DFT results

BaGeAs [P-6m2], (11-20) surface, 4.6 Å film by optB88-vdW (remark: doubtful: it includes the strain energy of another functional's geometry) -> surface energy 0.5 J m⁻²